DFT results

compound & symmetry & case & functional & result \\
\hline
(100)-oriented YCu$_{2}$Ge$_{2}$ surface & I4/mmm & thickness t = 4.0 Å & DFT-PBEsol & vacuum work function 4.27 eV \\
wurtzite aluminum nitride & P6$_{3}$mc & neutral N interstitial (N$_\text{i}$), 48 atoms per supercell & DFT-r2SCAN & total spin magnetic moment of the cell 1 μB; largest local spin magnetic moment μ$_{spin}$ 0.299 μB \\
ferroelectric LiTaO3 & R3c & Hg substituting for Li, 1 in 14 & DFT-r2SCAN & lattice parameter a 5.201 Å; c 13.83 Å; average distance from the impurity site to the 6 nearest atoms 2.559 Å; volume change per atom 2.680 % \\
Ca$_{3}$Pb & Pm-3m & - & DFT-PBEsol & atomic volume 31.2 Å3/atom \\